Computed values

DFT-LDA predicts that Ti2Cu12AlNi (space group Fmm2) (remark: doubtful: it includes the strain energy of another functional's geometry) has an E_mix (ref. TiCu6Al and TiCu6Ni, both Pmm2) of 0.311 meV per atom.